{"formula": "In3GaP4", "sg": "Amm2", "case": "+2.25% biaxial strain in the (001) plane, other dimensions held", "xc": "PET-OMat-S (machine-learned potential)", "strain energy per atom [meV atom⁻¹]": 10.37, "half-trace of the in-plane stress tensor (compression negative) [GPa]": 2.790}
{"formula": "Ta₂Ru₅Co", "sg": "P4/mmm", "case": "ε_biax = +3% in the (100) plane", "xc": "PBEsol", "V/N [A^3/atom]": 14.2}
{"formula": "high-pressure clinoenstatite (MgSiO₃)", "sg": "C2/c", "xc": "SevenNet-l3i5 (machine-learned potential)", "ΔEf [eV atom⁻¹]": -2.79, "measured": "MgSiO3 (enstatite, Pbca): formation enthalpy -1548.9 kJ/mol (298 K)"}
{"formula": "W2RuCo2Si4", "sg": "P3m1", "xc": "r2SCAN", "theoretical direct gap Eg,dir [eV]": 0.872}
{"formula": "zinc blende SiGe", "sg": "F-43m", "case": "-1% uniaxial strain parallel to [001]", "xc": "rSCAN", "V/N [A^3/atom]": 21.3}
{"formula": "La₂RhCuB₂N₂", "sg": "P-4m2", "xc": "HSE06", "K0 [GPa]": 153}
{"formula": "BaSrIrMg", "sg": "R3m", "case": "ε_biax = +1.2% in the (0001) plane", "xc": "r2SCAN", "lattice strain perpendicular to the (0001) planes [%]": -0.883}
{"formula": "CaAl₂SnO₆", "sg": "P-3m1", "xc": "HSE06+D3", "theoretical VBM–CBM gap [eV]": 2.36}
{"formula": "Co₆PtNi", "sg": "C2/m", "case": "+1.2% uniaxial strain parallel to [100]", "xc": "PET-OMat-S (machine-learned potential)", "strain energy per atom [meV atom⁻¹]": 1.021, "longitudinal stress in uniaxial tension (+) or compression (−) [GPa]": 2.337}
{"formula": "MnFe₁₄Co", "sg": "Cmmm", "case": "+0.5% uniaxial strain parallel to [100]", "xc": "PBEsol", "net magnetic moment μ [μ_B/atom]": 2.06}
{"formula": "Cu₃Sn", "sg": "P6₃/mmc", "case": "+1.5% shear, axes [0001] and [11-20]", "xc": "r2SCAN", "strain energy per atom [meV atom⁻¹]": 0.723, "τ [GPa]": 1.046}
{"formula": "SrCr₂O₅", "sg": "P2₁/m", "xc": "HSEsol", "theoretical VBM–CBM gap [eV]": 2.25}
{"formula": "Mo₆C₅", "sg": "C2/m", "xc": "PBEsol", "ΔEf [eV atom⁻¹]": -0.04}
{"formula": "Ir₈Ni₃", "sg": "C2/m", "case": "uniaxially strained by +1.5% along [001], zero transverse strain", "xc": "PET-OMat-S (machine-learned potential)", "strain energy per atom [meV atom⁻¹]": 4.125, "longitudinal stress in uniaxial tension (+) or compression (−) [GPa]": 6.345}
{"formula": "Rb₂TeO₂F₄", "sg": "I4/m", "case": "uniaxially strained by -2.25% along [100], zero transverse strain", "xc": "GW (G0W0 from r2SCAN)", "theoretical VBM–CBM gap [eV]": 7.48}
{"formula": "BaTaP2", "sg": "R-3m", "xc": "HSE06", "V/N [A^3/atom]": 22.1}